DFT results

| Formula | Symmetry | Functional | Result |
|---|---|---|---|
| Hf3ZrN3 | I-43m | r²SCAN | nearest neighbours (Hf–N) 2.19 Å; nearest neighbours (Zr–N) 2.29 Å |
| Al2ZrSi | I4/mmm, tetragonal | r²SCAN | nearest neighbours (Al–Al) 2.72 Å; nearest neighbours (Zr–Si) 2.72 Å |
| La4CaP5 | Immm, orthorhombic | r2SCAN+rVV10 | nearest neighbours (La–P) 2.96 Å; nearest neighbours (Ca–P) 3.00 Å |
| Y2Ge5 | Pmmn, orthorhombic | r²SCAN | nearest neighbours (Ge–Ge) 2.47 Å; nearest neighbours (Y–Ge) 2.96 Å |